Computed values

formula & space group & functional & remark & result & experiment \\
\hline
Mn5OF11 & P1, no. 1 & r2SCAN+U & - & site moments (O) -0.11 μB & - \\
Ta2V4In3C3 & C2/c, no. 15 & DFT-r2SCAN & - & states at Fermi level with spin-orbit coupling 0.52 per eV per atom & - \\
Na3Bi2NpTe6 & C2/m & r2SCAN+rVV10 & - & sizes of spin moments (with spin-orbit coupling, Np) 3.70 μB & - \\
La2MnPd3P4 & P-4m2, no. 115 & DFT-r2SCAN & - & states at the Fermi level per eV per atom of its element (La 5d) 0.24; states at the Fermi level per eV per atom of its element (La 4f) 0.075; states at the Fermi level per eV per atom of its element (Mn 3d) 0.40; states at the Fermi level per eV per atom of its element (Pd 4d) 0.26; states at the Fermi level per eV per atom of its element (P 3p) 0.27 & - \\
CsKSe & Pnma & r2SCAN+rVV10 & - & energy above hull 0.0 meV/atom; cohesive energy 2.81 eV/atom; density 3.70 g/cm³ & - \\
Ba2Mg3AgGe4 & P-4m2 & DFT-r2SCAN & - & interband ε2 (3 eV) 17; interband ε2 (5 eV) 5.7 & - \\
Nd2OSeF2 & P6_3/m, no. 176 & DFT-HSE06 & 4f levels left out & calculated least direct gap 3.67 eV & - \\
Sc5As4Se & Immm, no. 71 & DFT-r2SCAN & metallic, and in good metals electrons carry most of the heat & electronic thermal conductivity by Wiedemann Franz at 300 K 41 W/(m K); bulk over shear modulus 1.45; longitudinal sound speed 5.99 km/s; transverse sound speed 3.59 km/s; mean sound speed 3.97 km/s; Debye temperature 432 K; minimum lattice thermal conductivity 0.98 W/(m K) & - \\
Sr2MgAsP & Cmc21 & r2SCAN+rVV10 & - & energy of formation -1.26 eV per atom & - \\
Ca2MgGaN & P4/mmm, no. 123 & DFT-r2SCAN & - & states at the Fermi level per eV per atom of its element (Ca 3d) 0.37; states at the Fermi level per eV per atom of its element (Ga 4s) 0.016; states at the Fermi level per eV per atom of its element (Ga 4p) 1.47; states at the Fermi level per eV per atom of its element (N 2p) 0.39 & - \\
GdCl3·6H2O & P2/c, no. 13 & r2SCAN+rVV10 & - & energy of formation -1.41 eV per atom & formation enthalpy -2865 kJ/mol for GdCl3(H2O)6 (298 K) \\
Se2S & P1, no. 1 & r2SCAN+rVV10 & - & energy above hull 59 meV/atom; cohesive energy 2.77 eV/atom; density 3.58 g/cm³ & - \\
Hf6MnAs2 & P-62m, no. 189 & DFT-r2SCAN & - & states at Fermi level with spin-orbit coupling 0.47 per eV per atom & - \\
KNaNpCl6 & P-31c, no. 163 & r2SCAN+U & - & magnetisation 0.12 T & - \\
LiZn2GaSe4 & I-42m, no. 121 & DFT-r2SCAN & - & bulk modulus 52 GPa & - \\
C6H6N4O4 & Cc & r2SCAN+rVV10 & - & electrons per atom (filled shells, N 2p) 2.7; band centre from the valence band top (filled shells, N 2p) -6.91 eV & - \\
SnIrS & P2_1/c, no. 14 & r2SCAN shifted to the HSE06 gap & - & refractive index at 589 nm (along b) 4.33; refractive index at 589 nm (at 10° from a) 4.49; refractive index at 589 nm (nearly perpendicular to the ab plane) 4.65 & - \\
La3Ni2Al3 & Cmcm, no. 63 & DFT-r2SCAN & - & mean Bader charge (La) 1.18 e; mean Bader charge (Ni) -2.05 e; mean Bader charge (Al) 0.19 e & - \\
ScNbPd14 & P4/mmm, no. 123 & DFT-r2SCAN & - & reflectance (450 nm) 60 %; reflectance (550 nm) 63 %; reflectance (633 nm) 64 %; reflectance (650 nm) 65 % & - \\
TiMnCo4 & F-43m, no. 216 & DFT-r2SCAN & - & elastic constant (C11) 212 GPa; elastic constant (C12) 154 GPa; elastic constant (C44) 82.0 GPa & - \\
Sb3As & R-3m, no. 166 & r2SCAN+rVV10 & - & energy of formation 0.07 eV per atom & - \\
CrSn2F6 & C2/c & r2SCAN+U+rVV10 & - & energy above hull 127 meV/atom; density 5.10 g/cm³; formation energy with spin-orbit coupling -2.432 eV/atom & - \\
CsK2BO3 & Pmmn, no. 59 & DFT-r2SCAN & - & electrons per atom (filled shells, O 2p) 5.1; band centre from the valence band top (filled shells, O 2p) -2.11 eV & - \\
ordered Rb0.5K0.5MgP & P4mm, no. 99 & r2SCAN+rVV10 & - & mean electron mass 0.24 electron masses & - \\